Computed values

Crystal & Symmetry & Functional & Result \\
\hline
Ba4Pd3Au & No. 25 & DFT-r2SCAN & mean Bader basin volume (Ba) 29.5 Å³; mean Bader basin volume (Pd) 32.9 Å³; mean Bader basin volume (Au) 35.0 Å³ \\
V2Ni3Pd & Pmm2 & DFT-r2SCAN & hydrostatic bulk modulus 219 GPa \\
Ni2RhPt & No. 139 & DFT-r2SCAN & interband ε2 (3 eV) 12; interband ε2 (5 eV) 4.9 \\
Lu(SeO3)F & No. 11 & DFT-r2SCAN & electrons per atom (filled shells, O 2p) 4.9; band centre from the valence band top (filled shells, O 2p) -2.68 eV; electrons per atom (filled shells, F 2p) 5.6; band centre from the valence band top (filled shells, F 2p) -3.72 eV \\
LaFeNi3Cu & No. 187 & DFT-r2SCAN & shear modulus 57.9 GPa; Young's modulus 151 GPa; Poisson ratio 0.31; density 8.20 g/cm³; hydrostatic bulk modulus 129 GPa; universal anisotropy index 0.09 \\
K4TlCl5 & No. 71 & r²SCAN shifted to the HSE06 gap+SOC & onset of direct absorption at 1 per μm 4.42 eV; calculated onset above band gap 0.08 eV; onset of direct absorption at 10 per μm 4.42 eV; direct absorption at 589 nm 0.00 per μm; efficiency of an ideal solar cell 0.5 μm thick by direct absorption 0.0 % \\
Sc3RhAl3Ge2 & No. 189 & DFT-r2SCAN & states at the Fermi level 0.30 per eV per atom \\
YRh6Si4 & No. 187 & DFT-r2SCAN & plasma frequency 3.36 eV; rms Fermi velocity 4.34 ×10⁵ m/s; resistivity times mean free path 20.4 ×10⁻¹⁶ Ω m²; lowest plasma frequency 3.25 eV; highest plasma frequency 3.57 eV; resistivity times mean free path along best axis 18.7 ×10⁻¹⁶ Ω m² \\